AlSiP3 (001) in Pnma (12.1 Å film) was studied in DFT-PBEsol, where its CBM depth below vacuum equals 4.69 eV.

Within DFT-r2SCAN, ordered Ca2NBr0.5I0.5 (11-20) in R-3m (7.4 Å film) is found to have a calculated bandgap energy of 1.65 eV.

Si-site Ge (Ge_Si) (next to 5 Si, 4 V and 1 W) in TaV2W2Si10 in I4/mmm (10% Ge) was studied in r²SCAN+SOC, where its N(E) within ~0.4 eV of E_F equals 0.264 states/eV per atom.

Within DFT-PBEsol, a (001)-oriented slab of Ta2W3 (about 8 Å thick ({100} on the underlying cubic axes), with Mo for the outermost W) is found to have a work function of 3.95 eV.

Within DFT-HSE06, Si-site Fe (Fe_Si) (site 1 of 3) in Nb5Si3 in Fmmm (1 in 12) is found to have a N(E) within ~0.4 eV of E_F of 0.301 states/eV per atom, a spin polarisation near the Fermi level of -9.46 %, a net spin magnetization integrated over the cell of 3.388 μ_B and a maximum local spin moment of 3.354 μ_B.

Within DFT-r2SCAN, a neutral vacant Be site (Va_Be) in BeCdSe2 in I-42d (32-atom cell) (remark: doubtful: the moment doesn't fit the electron count, so bands are partly filled on this k-mesh) is found to have a net spin magnetization integrated over the cell of 1.777 μ_B and a maximum local spin moment of 0.193 μ_B.

A 2D slab of NaAlP2Se6 was studied in PBEsol+D3(BJ), where its ionization potential (IP) equals 6.18 eV.

Within HISS, ScHfAg in Pnma is found to have a calculated bandgap energy of 0.00 eV.